{"compound": "PtAgBi2", "space_group": "P-3m1", "system": "Sb substituting for Bi, 1 in 18", "method": "HSE12s", "N(E) within ~0.4 eV of E_F [states/eV per atom]": 0.306}
{"compound": "merenskyite (PdTe2)", "system": "Be substitutional on Pd, 1 out of 9", "method": "AM05", "N(E) within ~0.4 eV of E_F [states/eV per atom]": 0.474}